DFT results

Sc2V2O7 (space group C2/m) (antiferromagnetic order between adjacent (110) planes) was studied in DFT (PBEsol), where its net magnetic moment μ equals 0.00 Bohr magnetons per atom.